Formula & Case & Method & Remark & Result \\
\hline
the gas-phase dissociative electron attachment e⁻ + ReO2(OMe) → ReO(OMe)⁻ + O & - & ωB97M-V//ωB97X-D3(BJ) & not checked against measurements & 0 K thermochemical threshold energy 5.13 eV \\
N(CH3)3 on Ru(0001) & - & r²SCAN+rVV10//rev-vdW-DF2 & the same calculation in rev-vdW-DF2 missed its lab check & adsorption energy, with more negative values meaning stronger binding -1.56 eV; formation energy relative to CH4(g), NH3(g) and H2(g) 1.40 eV \\
the gas-phase reaction Rh(CH2CHCH2)3 → Rh(CH2CHCH2) + CH2CHCH2CH2CHCH2 & - & ωB97M-V//PBE0-D3(BJ) & not checked against measurements; unsure, as CCSD(T) disagrees & ΔHr(T = 298 K) 200.9 kJ/mol \\
•Ga≡N3 defect near the Al2O3/Al0.25Ga0.75N(0001) interface & 0.9 Å into the Al0.25Ga0.75N from interface 1, the Ga face, (0001), of Al0.25Ga0.75N against Al2O3, total charge +1, reaction: Ga-H + H on an anion → bare Ga + H2 & r²SCAN & one path at one site in one model; not checked against measurements & forward energy barrier 0.07 eV; ETS − EFS 0.20 eV; reaction energy, ΔE -0.13 eV \\
α-cristobalite SiO2(101) with 4.9 single silanols per nm² & etch step (*O)3SiF + FNO(g) → (*O)2SiF2 + *ONO (FNO breaking the Si-O back bond), 1.63 nm² cell & r²SCAN+rVV10 & - & zero-point correction to the activation barrier from the adsorbed state 0.01 eV; ΔZPE‡ (separated reactants → TS) 0.04 eV; zero-point energy correction to the pre-reaction adsorption energy 0.03 eV; zero-point vibrational energy correction to the reaction energy, separated reactants to product 0.04 eV \\
the gas-phase reaction VOCl3 + H2O → VOCl2(OH) + HCl & - & transition-state theory on ωB97M(2)//PBE0-D3(BJ) & not checked against measurements; the barrier from the reactants' complex may be much higher & log10 of the effective first-order rate constant in s⁻¹ for 100 Pa of coreactant at 200 °C -4.2; log10 of the effective first-order rate constant in s⁻¹ for 100 Pa of coreactant at 300 °C -2.9; log10 of the effective first-order rate constant in s⁻¹ for 100 Pa of coreactant at 400 °C -2.0 \\
single gas-phase pair of neutral Sr and Y atoms & zero of energy at infinitely separated atoms, lowest electronic state obtained & scalar-relativistic MP2 & not checked against measurements; less sure, as one determinant describes the pair poorly & potential energy of interaction with the atoms 2 Å apart 6.179 eV; potential energy of interaction with the atoms 2.2 Å apart 3.762 eV; potential energy of interaction with the atoms 2.4 Å apart 2.418 eV; potential energy of interaction with the atoms 2.6 Å apart 1.743 eV; potential energy of interaction with the atoms 2.8 Å apart 0.771 eV \\
Si & arsenic in an interstitial position (As_{i}), charge 0, spin 1/2, about Cs symmetry, nucleus: Si with 4 Si at 2.32 to 2.36 Å, 4.72 Å from the atom with the most spin, mean of 2 alike & DD-PBE0 on HSE06 geometries & - & atomic spin population (Voronoi partitioning) 0.036 electrons \\